Computed values

Q: What does r2SCAN meta-GGA give for an O atom (bonded to 3 Ga; 1.99 Å from the defect) at interstitial H (charge -1; as a hydroxyl; nearest metals Ga at 2.4 Å, Ga at 2.5 Å, Ga at 2.7 Å, Ga at 2.9 Å and Ga at 3.2 Å) in amorphous Ga$_2$O$_3$ (remark: not checked against measurements; a learned potential made the glass; metals trap two of the electrons; includes a lasting rearrangement of the glass; without the cell's charged background, about 0.2 eV higher per unit of positive charge; with the core hole its sign may differ)?
A: The initial-state O 1s binding-energy shift (relative to its element's mean in the defect-free film) is -0.71 eV and the initial-state O 1s binding-energy shift (relative to the same atom without the defect) is -0.12 eV.

Q: What does rev-vdW-DF2 give for HCO adsorbed on Mo(110) precovered with 2.3 acac per nm² (1.75 nm² cell, acac: acetylacetonate) (remark: the layer rearranges into a higher form than its reference, and a lower one may exist; the layer has a lower arrangement that the search missed)?
A: The shortest bond from adsorbate C to surface Mo is 2.12 Å, the shortest bond from adsorbate O to surface Mo is 2.11 Å, the C-H bond length within the adsorbate is 1.10 Å and the C-O bond length within the adsorbate is 1.41 Å.

Task: estimate the PBEsol on HSE06 geometries result for the (Hf$_{\mathrm{Al}}$–N$_{\mathrm{O}}$) defect complex in corundum (alumina) (charge -1, spin 1/2, about C1 symmetry, nucleus: Hf with 1 N at 2.05 Å and 5 O at 2.06 to 2.21 Å, part of the defect and with the most spin).
Answer: net spin on the atom (in its Voronoi cell) 0.508 electrons

Q: What does HSE06 hybrid DFT give for the point defect N$_{\mathrm{O}}$ in c-indium oxide (remark: this charge state isn't settled)?
A: The distance from the N atom to its nearest neighbour, O (charge +5) is 1.25 Å and the displacement of the N atom from the lattice site (charge +5) is 2.04 Å.

Q: What does ωB97X-D3(BJ) give for the gas-phase reaction Ru(C2H5)Cp(CO)2 + Si(OH)(OSiH3)3 → Ru(OSi(OSiH3)3)Cp(CO)2 + C2H6 (second reactant: a molecular model of a lone silanol; surface modeled: silica)?
A: The Ru-C distance (reacting bond in the first reactant) is 2.13 Å, the Ru-C Mayer bond order (reacting bond in the first reactant) is 0.91, the Hirshfeld charge on the Ru in the first reactant is 0.33 e, the H-O distance (reacting bond in the second reactant) is 0.96 Å and the H-O Mayer bond order (reacting bond in the second reactant) is 0.93.

Q: What does PBEsol ΔSCF on r2SCAN+rVV10 geometries give for an Al atom (in CH3AlCl; bonded to C and Cl, and to 2 Cl of the surface) of reacted AlMe2Cl (split into CH3AlCl2 (with Cl from the slab, on Cl) and CH3 (on Si)) on α-cristobalite SiO$_2$(101) surface with 4.9 Cl atoms per nm² (coverage 0.61 per nm²) (remark: not checked against measurements; other products may be lower)?
A: The core-level Al 2p3/2 binding-energy shift (relative to Al bonded to 2 C and Cl in gaseous AlMe2Cl) is -0.35 eV.

Task: estimate the rev-vdW-DF2 result for an ordered monolayer of the silanetriol C18H40O3Si (O-H* + R-Si(OH)3 → O-Si(OH)2R* + H2O, R = octadecyl) on hydroxylated rutile SnO2(110), with 4.7 terminal OH and 4.7 bridging OH per nm² (3.11 molecules per nm², 2 per cell) (remark: this kind of calculation missed its lab check; sensitive to the slab's thickness; the silanes aren't cross-linked).
Answer: monolayer thickness (from the uncoated surface's top atom to the molecules', not counting H) 14.1 Å

Task: estimate the ωB97M-V/C-PCM//B3LYP-D4 with no outer waters and a literature proton hydration energy result for the acid dissociation [Mn(C$_4$H$_4$O$_6$)(H$_2$O)$_3$] ⇌ [Mn(C$_4$H$_3$O$_6$)(H$_2$O)$_3$]⁻ + H⁺ in water (ligand, in any protonation state: L-tartrate) (remark: the same calculation in ωB97M-V/SMD missed its lab check).
Answer: pKa at 25 °C 13.0

Q: What does rev-vdW-DF2 give for an ordered monolayer of the phosphonic acid C6H6F9O3P (R-PO(OH)2 → RPO3H* + ½ H2, R = 1H,1H,2H,2H-perfluorohexyl) on bare Cu(100) (2.63 molecules per nm², 1 per cell) (remark: not checked against measurements)?
A: The reaction energy per molecule (from the uncoated surface and the gas, negative if favourable) is -1.88 eV, the reaction energy per area (from the uncoated surface and the gas, negative if favourable) is -4.9 eV/nm² and the work function of the uncoated surface is 4.81 eV.

Task: estimate the G0W0@ωB97X-D3(BJ)//ωB97X-D3(BJ) result for gaseous SiCl2 (name: silicon dichloride) (remark: not checked against measurements).
Answer: binding energy of occupied level 7 (counted from the highest, with levels of like energy grouped) 25.2 eV and binding energy of occupied level 8 (counted from the highest, with levels of like energy grouped) 26.0 eV

Task: estimate the HSE06-D3(BJ)//r2SCAN+rVV10 result for the ligand transfer Cl* + CF3COOH → CF3COO* + HCl, which hands CF3COO to a top Mg atom (originally bonded to 5 Cl) on MgCl$_2$(10$\bar{1}$4) surface (1.56 nm² cell) (remark: r2SCAN+rVV10 missed its lab check on barriers; a lower path may exist).
Answer: activation barrier (from the adsorbed state) 0.73 eV, transition-state energy (relative to the separated reactants) -0.26 eV, reverse barrier (from the adsorbed products) 0.11 eV and overall barrier (largest rise from any state to a later one, desorption included) 0.95 eV

Q: What does r2SCAN on HSE06 geometries give for the (Zr$_{\mathrm{Hf}}$–O$_{\mathrm{i}}$) defect complex in HfO$_2$ (hafnium oxide) in Pca2$_1$ (charge +1, spin 1/2, about C1 symmetry, nucleus: O with 3 Hf at 2.12 to 2.21 Å and 1 Zr at 2.30 Å, 2.55 Å from the atom with the most spin) (remark: this charge is never the stable one; the electron may be partly the host's own; in a test radical the isotropic part was over 25% off the all-electron value)?
A: The isotropic ¹⁷O hyperfine coupling a is -4.57 MHz and the axial ¹⁷O hyperfine coupling b (A∥ = a + 2b) is -3.47 MHz.